Computed values

Q: What does CCSD(T)//ωB97X-D3(BJ) give for the gas-phase dissociation CoOF2 → CoF2 + O (remark: not checked against measurements; some of this molecule's thresholds have a large triples correction)?
A: The bond dissociation energy D_0 is 2.04 eV.

Task: estimate the r²SCAN+rVV10 result for AlMe adsorbed on α-cristobalite SiO2(101) with 4.9 single silanols per nm² (not dissociated, surface concentration 0.61E14 cm-2).
Answer: shortest Al-O bond length between adsorbate and surface 2.23 angstrom, largest change in Al–C bond distance upon adsorption 0.019 angstrom and largest change in C–H bond distance upon adsorption 0.003 angstrom

Q: What does HSE give for Y on Si's site in alpha-Si3N4 in P31c (on the 6c site with 4 N neighbours at a mean 1.74 Å) (remark: a charge may not be stable; the carriers may be the host's own; the host's gap may be too narrow; not checked against measurements)?
A: The (+2/+1) level relative to the valence band maximum is 0.30 eV, the (+2/+1) level's depth below the conduction band minimum is 5.83 eV, the (+1/0) level relative to the valence band maximum is 0.36 eV and the donor ionization energy (+1/0) is 5.77 eV.

Task: estimate the LAK on r²SCAN geometries result for a Ga atom (bonded to 4 O; 2.46 Å from the defect) at interstitial H (charge -1; as H on metal; nearest metals Ga at 1.6 Å, Ga at 2.2 Å, Ga at 2.5 Å, Ga at 2.6 Å and Ga at 3.2 Å) in glassy Ga$_{2}$O$_{3}$ (remark: such values missed their lab check; a learned potential made the glass; usually not the lowest form at this charge; includes a lasting rearrangement of the glass).
Answer: C_Q (e²qQ/h) of ⁷¹Ga 23.5 MHz

Q: What does rev-vdW-DF2 give for the band of the O-H stretch of hydrogen-bonded OH bonded to two Al (one mode per cell) at the reacting site after the step O-H* + O-HfCl3* → (O)2HfCl2* + HCl (earlier: HfCl4 binds at O-H and loses Cl as HCl) on hydroxylated α-Al$_{2}$O$_{3}$(0001) slab bearing 15.3 bridging OH per square nanometer of surface (1.4 nm² supercell) (remark: such values missed their lab check in r2SCAN+rVV10; the product may have lower forms)?
A: The wave number (harmonic) is 3509 cm⁻¹.

Q: What does CCSD(T)//ωB97X-D3(BJ) give for the gas-phase dissociative ionization e⁻ + Al(allyl)Me2 → AlMe2⁺ + allyl + 2 e⁻ (remark: not checked against measurements)?
A: The thermodynamic threshold (T = 0 K) is 9.13 eV.

Q: What does HSE give for B on Al's site in wurtzite AlN in P63mc (charge +1, spin 1/2, about Cs symmetry, nucleus: B with 3 N at 1.53 Å, part of the defect, 2.7 Å from the atom with the most spin) (remark: in a test radical the isotropic part was over 25% off the all-electron value)?
A: The smallest-magnitude ¹¹B A-tensor principal component is -1.06 MHz, the ¹¹B principal hyperfine component A$_{2}$ (intermediate in magnitude) is -1.08 MHz, the largest-magnitude principal value of the ¹¹B hyperfine tensor is 1.20 MHz and the core-polarization contribution to the ¹¹B isotropic hyperfine coupling constant is 0.92 MHz.

Task: estimate the HSE06-D3(BJ) on r²SCAN+rVV10 geometries result for a parallel bilayer of H-MoTe2 midway between AbA BcB and AbA CaC stacking (P = 8 GPa along the layer normal, ABC notation starting at the bottom, uppercase for anion sites) (remark: not checked against measurements; sensitive to the layer spacing, which this method didn't relax).
Answer: generalized stacking fault energy (enthalpy) relative to AbA BcB 125.52 meV per unit cell

Q: What does r²SCAN+rVV10 give for HfCl$_{4}$ adsorbate on a bare hexagonal La$_{2}$O$_{3}$(0001) slab (not dissociated, surface concentration 0.83E14 cm-2)?
A: The net Bader charge of the adsorbate is -0.31 e and the E$_{vac}$(after adsorption) − E$_{vac}$(before adsorption) is 0.97 eV.

Task: estimate the HSE06 ΔSCF on r²SCAN geometries result for a hydroxyl's O at interstitial H (charge -1; with two electrons trapped on metals) in amorphous In-Ga oxide (In:Ga = 1:5) (remark: a learned potential made the glass; without the cell's charged background, about 0.2 eV higher per unit of positive charge; some sites include a lasting rearrangement of the glass; most sites are probably less stable than at charge +1).
Answer: mean O 1s core-level binding-energy shift over 8 sites (relative to the O mean in the defect-free film) 0.52 eV, lowest of 8 site-resolved oxygen 1s binding-energy shifts, with the oxygen mean in the defect-free film taken as zero 0.19 eV and O 1s core-level binding energy shift relative to the O average in the defect-free film (maximum over 8 sites) 1.32 eV

Task: estimate the optB88-vdW//rev-vdW-DF2 result for SiH* → H* + Si* on Si-terminated IrSi(011) (b < a < c setting) (remark: the same calculation in rev-vdW-DF2 missed its lab check; no saddle, as the path falls straight to the products).
Answer: energy of the highest point on the proposed path relative to the adsorbed reactant 0.32 eV

Q: What does RPBE on r²SCAN geometries give for Cu on Mo's site in amorphous Mo2C (mean over sites) (remark: not checked against measurements; a learned potential made the glass; some hops end in hardly any well; sites were chosen for an easy hop of the host's atom)?
A: The energy barrier for hopping into an adjacent Mo vacancy is 0.41 eV and the Q − Q$_{self}$ for the vacancy hop, with Mo as the self-diffusing atom (barrier difference less binding) is -0.70 eV.

Task: estimate the rev-vdW-DF2 result for the HfNF adsorbate on the Hf/N-terminated HfN(100) facet (remark: this method missed its lab check).
Answer: reaction energy to form it from solid hafnium and gaseous HF, NH$_{3}$ and H$_{2}$ -2.41 eV

Q: What does B3LYP-D4/C-PCM give for Si(SiH$_{3}$)(PH$_{2}$)(OH)-H(aq) (reactant, before attack at the bond written as a dash)?
A: The r(Si–H_leaving) is 1.489 angstrom.

Q: What does r²SCAN give for a Zn atom (bonded to 5 O; 3.05 Å from the defect) at interstitial H (charge -1; as H on metal; nearest metals Zn at 1.7 Å, In at 2.0 Å, Ga at 2.4 Å, Zn at 3.0 Å and Ga at 3.1 Å) in amorphous InGaZnO4 (cooled at 3 K/ps) (remark: not checked against measurements; a learned potential made the glass; usually not the lowest form at this charge; without the cell's charged background, about 0.2 eV higher per unit of positive charge; with the core hole its sign may differ)?
A: The initial-state Zn 1s binding energy relative to the average for zinc in the defect-free film is -0.33 eV and the defect-induced initial-state shift in the Zn 1s binding energy of the same atom is -0.06 eV.

Task: estimate the r²SCAN on r²SCAN+rVV10 geometries result for a C atom (bonded to 3 H and Si; one of 2 alike) of intact adsorbed SiMe2(NMe2)2 on clean (110) surface of RuAl (adsorbed at an areal density of 1.00/nm²) (remark: the hole is probably overscreened in this small cell).
Answer: Bader charge on C in the core-hole state, including the charge of the hole -1.46 e and adsorbate's uptake of Bader electrons in response to core ionisation (overstates the charge transfer) 0.43

Q: What does ωB97M-V//ωB97X-D3(BJ) give for the gas-phase fragmentation [NiOCl]⁺ (rearranged structure) → [NiO]⁺ + Cl (remark: not checked against measurements; unsure, as CCSD(T) disagrees; spin-contaminated; lacks the spin-orbit correction)?
A: The energy of dissociation at 0 K is 2.30 eV.

Task: estimate the RPBE//rev-vdW-DF2 result for the Al(C$_{2}$H$_{5}$)$_{3}$Cl* → Al(C$_{2}$H$_{5}$)$_{3}$* + Cl* step on the Al-terminated γ-TiAl(110) slab (remark: this method puts whole depositions too far uphill).
Answer: energy change of the surface reaction, each species adsorbed on its own 0.33 eV

Q: What does r²SCAN+rVV10 give for the reaction SiH2Cl2(g) → SiHCl2* + H* (dissociative adsorption) at the two atoms of one dimer (bare Si and bare Si) on clean Si(001)-2×1, with one P atom just under the site (2.36 nm² cell)?
A: The d(Si–Si) at the TS (bond formed) is 2.88 angstrom, the d(H–Si) at the TS (bond formed) is 1.66 angstrom, the transition-state interatomic distance of the Si–H bond broken in the reaction is 1.64 angstrom and the lower bound on the magnitude of the imaginary frequency at the transition state is 99 cm⁻¹.

Task: estimate the PBE0-D3(BJ)/SMD//B3LYP-D4 with 12 explicit outer waters result for the acid dissociation [Ga(C$_{5}$H$_{7}$O$_{2}$)(H$_{2}$O)$_{4}$]²⁺ ⇌ [Ga(C$_{5}$H$_{7}$O$_{2}$)(OH)(H$_{2}$O)$_{3}$]⁺ + H⁺ in water (ligand, in any protonation state: acetylacetonate) (remark: the same calculation in ωB97M-V/SMD missed its lab check; the method's mean absolute error on like measurements is 2.2 log units).
Answer: pKa (25 °C) 4.0

Task: estimate the r²SCAN+rVV10 result for a C atom (bonded to 3 H and Si; one of 3 alike) of intact adsorbed SiMe3Cl on distorted cubic TaN(100) without adsorbates (adsorbed at an areal density of 0.65/nm²) (remark: the thin slab distorts; the surface is metastable, as it has a lower form; at best metastable, as a reacted form is lower).
Answer: C-H bond distance 1.09 angstrom, C-Si bond distance 1.86 angstrom and height above the topmost non-hydrogen atom of the adsorbate-free surface 4.9 angstrom

Q: What does transition-state theory on rev-vdW-DF2//r²SCAN+rVV10 give for the reaction MoO2Cl2 → MoO2Cl* + Cl* at a full inhibitor layer of bis(dimethylamino)dimethylsilane (bound by SiMe2(NMe2)2 → SiC6H17N2* + ½ H2; 2.0 per nm²), less one molecule per cell, on bare molybdenum(110) (surface cell area 1.54 nm², p = 10 Pa) (remark: not checked against measurements; an upper limit; with estimated vibrations)?
A: The base-10 logarithm of the reactive sticking coefficient, 400 °C is 0.0.

Task: estimate the B3LYP-D4/C-PCM with no outer waters result for [Zn(CH$_{2}$N$_{5}$)(OH)(H$_{2}$O)$_{2}$](aq) (distorted tetrahedral, singlet, ligand bound by 1 ring N; ligand, in any protonation state: 5-aminotetrazolate).
Answer: bond length d(Zn–N) to the ligand's ring donor atom 1.992 angstrom, Zn–O(hydroxide) bond distance 1.884 angstrom, shortest Zn–O$_{w}$ bond distance 2.087 angstrom and longest Zn–OH2 bond length 2.102 angstrom

Q: What does RPBE on r²SCAN+rVV10 geometries give for one V atom on free-standing graphene with a divacancy (remark: the same calculation in r2SCAN+rVV10 missed its lab check)?
A: The −ΔE$_{ads}$ at the most stable site, relative to the free atom is 5.62 eV, the ΔE$_{TS}$ for atom permeation, referenced to the gas-phase atom is -4.58 eV, the lowest-energy-site energy with respect to an adatom on the pristine monolayer is -4.96 eV and the E$_{TS}$ for penetration vs. adatom on the pristine sheet is -3.92 eV.